Calculated properties

Q: What does PBE give for Y substituting for Ba in Ba2NbRuO6 (Fm-3m) (1 in 8)?
A: The substitutional energy is -0.09 eV.

Task: estimate the AM05 result for a Cd atom occupying an Ag lattice site in In₂AgNa₃ (Fd3̄m) (on 1 of 4 sublattice sites) (remark: doubtful: it includes the strain energy of another functional's geometry).
Answer: substitutional energy 0.02 eV

Q: What does PBE give for Ge substituting for Si (site 2 of 2) in SnSi5C6 (P31m) (1 in 15)?
A: The substitutional energy is 1.19 eV.

Task: estimate the PBEsol result for Se substituting for C in TaNbCN (P3m1) (1 in 9).
Answer: substitutional energy 3.97 eV

Task: estimate the PBE result for Ga substituting for Sn in SnGe7 (Pmm2) (1 in 4).
Answer: substitutional energy -0.08 eV

Q: What does r2SCAN give for a B atom occupying a Ge lattice site in Si₄GeC₃ (P4̄3m) (on 1 of 4 sublattice sites)?
A: The substitutional energy is -2.04 eV.

Task: estimate the MACE-MPA-0 (machine-learned potential) result for a S atom occupying a N lattice site in InTi₂N (P6₃/mmc) (on 1 of 8 sublattice sites).
Answer: substitutional energy 2.08 eV

Q: What does PET-OMAD-S (machine-learned potential) give for a Sb atom occupying a Te lattice site in iridium ditelluride (IrTe₂) (P3̄m1) (on 1 of 18 sublattice sites) (remark: doubtful: it includes the strain energy of another functional's geometry)?
A: The substitutional energy is 0.20 eV.

Q: What does PBE give for Ni substituting for Co (site 5 of 6) in MnFeCo6 (Pmm2) (1 in 24) (remark: doubtful)?
A: The substitutional energy is -0.01 eV.

Q: What does PBEsol give for a Sn atom occupying a Ga lattice site in GaInSc₂O₆ (R3) (on 1 of 4 sublattice sites) (remark: doubtful: it includes the strain energy of another functional's geometry)?
A: The substitutional energy is 2.13 eV.

Q: What does BLYP give for Zn substituting for Ga in GaAlSb2 (P-4m2) (1 in 8) (remark: doubtful: it includes the strain energy of another functional's geometry)?
A: The substitutional energy is 0.45 eV.

Task: estimate the MACE-MPA-0 (machine-learned potential) result for Zn substituting for In in InGa2AlO6 (R3) (1 in 4).
Answer: substitutional energy 1.12 eV

Task: estimate the LDA result for a Ni atom occupying a Cr lattice site in CrMoW₂N₄ (P3̄m1) (on 1 of 4 sublattice sites) (remark: doubtful).
Answer: substitutional energy 1.49 eV

Q: What does PBE give for a Te atom occupying an As lattice site (site 2 of 2) in Ga₂SbAs (Pmm2) (on 1 of 6 sublattice sites)?
A: The substitutional energy is 0.42 eV.

Task: estimate the PBE result for a Te atom occupying a Cl lattice site in monoclinic KO₃Cl (on 1 of 8 sublattice sites) (remark: doubtful: it includes the strain energy of another functional's geometry).
Answer: substitutional energy -0.65 eV

Q: What does MACE-MPA-0 (machine-learned potential) give for a Si atom occupying a N lattice site (site 4 of 4) in Zr₃Hf₃N₄O₆ (Cm) (on 1 of 8 sublattice sites)?
A: The substitutional energy is 5.66 eV.